Computed values

r2SCAN gives a (011)-oriented surface of TaVNiB2 (tantalum vanadium nickel boride) (space group Imm2) (treated as non-magnetic) a surface energy of 3.37 J/m2.